DFT results

| Compound | System | Theory | Remark | Result |
|---|---|---|---|---|
| gas-phase DEA channel SnH(SiH$_{3}$) + e⁻ → SnH⁻ + SiH$_{3}$ | - | r2SCAN-D4//ωB97X-D3(BJ) | not checked against measurements | thermochemical threshold energy at 0 K 0.73 eV |
| amorphous indium-zinc oxide (1:2 In:Zn) | In atom (neighbours O at 2.06, 2.13, 2.14, 2.19 and 2.20 Å; nearest metal Zn at 2.92 Å; 3.22 Å from the defect) at an O vacancy (charge +1; the missing O was bonded to 1 In and 3 Zn; nearest metals Zn at 1.7 Å, In at 1.8 Å, Zn at 2.2 Å, Zn at 2.7 Å and In at 3.2 Å) | LAK on r2SCAN geometries | a learned potential made the glass; it may ionize in a larger cell; this form is never the stable one in HSE06 | net s spin on the atom (in its PAW sphere) 0.005 electrons; net p spin on the atom (in its PAW sphere) 0.003 electrons; net d spin on the atom (in its PAW sphere) 0.000 electrons |
| GaSe (monolayer, freestanding) with an in-plane pair of adjacent V_Se defects | - | HSE06 | such values missed their lab check | transition level above valence band (+2/+1) 0.17 eV; transition level below conduction band (+2/+1) 2.68 eV; transition level relative to the vacuum level (+2/+1) -6.14 eV; transition level above valence band (+1/0) 0.53 eV; transition level below conduction band (+1/0) 2.32 eV; transition level relative to the vacuum level (+1/0) -5.79 eV |
| electron-induced loss of a singly charged chlorine cation from gas-phase HfCl(OH)$_{3}$ leaving neutral Hf(OH)$_{3}$ and 2 free electrons | - | PBE0-D3(BJ)//ωB97X-D3(BJ) | not checked against measurements | thermochemical threshold energy at 0 K 18.28 eV |
| gas-phase reaction Si(OtBu)4 + H2O → Si(OH)(OtBu)3 + tBuOH | - | r2SCAN-D4//PBE0-D3(BJ) | not checked against measurements | reaction enthalpy at 298 K 6.3 kJ/mol |
| low-cristobalite SiO$_{2}$(101) with 4.9 single silanol groups per square nanometre | reaction O-HfCl3* + N2H4 → O-HfCl2(NHNH2)* + HCl (co-reactant's ligand exchange; following O-H* + HfCl4 → O-HfCl3* + HCl; the grafted Hf is bonded to one O and one OH of the surface), 1.63 nm² slab cell | HSE06-D3(BJ)//r2SCAN+rVV10 | not checked against measurements | adsorption energy before reaction (negative if bound) -1.38 eV; reaction energy (from the separated reactants to the separated products) 0.51 eV; reaction energy (from the separated reactants to the separated products, at the best site found) 0.38 eV; reaction energy (from the separated reactants to the adsorbed products, before desorption) 0.14 eV; desorption energy of the gaseous product 0.37 eV |
| reaction [Sn(NH$_{3}$)$_{2}$(H$_{2}$O)$_{2}$]²⁺ ⇌ [Sn(NH$_{3}$)$_{2}$(OH)(H$_{2}$O)]⁺ + H⁺ in aqueous solution | - | PBE0-D3(BJ)/SMD//B3LYP-D4 with no outer waters and a literature proton hydration energy | the same calculation in ωB97M-V/SMD missed its lab check; the method's mean absolute error on like measurements is 4.1 log units | pKa at 25 °C 3.3 |
| bare Ru(0001) slab | reaction [C2H5S]* + HfCl4 → Cl* + [C2H5S]HfCl3 at a full inhibitor layer of ethanethiol (bound by EtSH → C2H5S* + ½ H2; 6.3 per nm²), lateral cell area: 1.57 nm² | rev-vdW-DF2//r2SCAN+rVV10 | not checked against measurements | reaction energy (from the separated reactants to the separated products) 0.98 eV |
| CH$_{3}$O on Rh(211) | - | rev-vdW-DF2 | - | shortest bond from adsorbate O to surface Rh 2.06 Å; C-H bond length within the adsorbate 1.10 Å; C-O bond length within the adsorbate 1.43 Å |
| gas-phase reaction TaMe5 + HF → TaMe4F + CH4 | - | r2SCAN-D4//PBE0-D3(BJ) | - | reaction enthalpy at 298 K -219.5 kJ/mol |
| amorphous In-Ga-Zn oxide (In:Ga:Zn = 4:1:1) | O atom (bonded to 2 In and 1 Ga; 2.77 Å from the defect) at an O vacancy (charge +2; the missing O was bonded to 3 In and 1 Zn; nearest metals Zn at 2.1 Å, In at 2.4 Å, In at 2.7 Å, In at 2.8 Å and Ga at 3.2 Å) | LAK on r2SCAN geometries | such values missed their lab check; a learned potential made the glass; includes a lasting rearrangement of the glass; the sign means little, as η is near 1 | quadrupole coupling C_Q of ¹⁷O 3.37 MHz |
| single Sn atom on freestanding 1T-HfS$_{2}$ monolayer with one S vacancy in the top S layer | in its adsorbed configuration, reached from the upper face | r2SCAN+rVV10 | this method missed its lab check | height above the sheet's mid-plane 2.52 Å |
| Ruddlesden-Popper Sr$_{3}$Ti$_{2}$O$_{7}$ with 1 Sr replaced by La and 1 Ti replaced by Al per 2 formula units | lowest arrangement found, stress-free, space group Amm2 | r2SCAN+rVV10 | not checked against measurements | share of O in the valence band edge 0.97; share of Ti in the conduction band edge 0.95 |
| the aqueous equilibrium [Cu(NO3)(H2O)3] + NO3⁻ ⇌ [Cu(NO3)2(H2O)2]⁻ + H2O | ligand, in any protonation state: nitrate | LC-ωPBE-D3(BJ)/SMD//B3LYP-D4 with no outer waters | the same calculation in ωB97M-V/SMD missed its lab check; the method's mean absolute error on like measurements is 8.8 log units | log10 of the binding constant at 25 °C -0.3 |
| bare Si(100), with buckled dimers (p(2×2)) | surface Si atom (bonded to 3 Si, and to O of the adsorbate; 0.4 Å below the adsorbate-free surface's top heavy atom) beside reacted AlMe2(OiPr) (split into C4H10AlO (on Si) and CH3 (on Si)), coverage 0.85 per nm² | HSE06 ΔSCF on r2SCAN+rVV10 geometries | its lab check passed, but had no case like this; other products may be lower | core-level Si 2p3/2 binding energy (from the vacuum level of the adsorbate-free surface, calibrated to one measured line) 105.29 eV; core-level Si 2p3/2 binding-energy shift (relative to the substrate's own line) 1.00 eV |
| amorphous 3:1:2 indium-gallium-zinc oxide | O atom (bonded to 2 In and 2 Zn; 3.70 Å from the defect) at an O vacancy holding one H (charge -1; as H on metal; the missing O was bonded to 4 In; nearest metals In at 1.9 Å, In at 2.0 Å, In at 2.3 Å, In at 2.3 Å and Ga at 3.5 Å) | HSE06 on r2SCAN geometries | such values missed their lab check; a learned potential made the glass; metals trap two of the electrons, and in HSE06 such forms are almost never as stable as charge +1 | quadrupole coupling C_Q of ¹⁷O 2.23 MHz |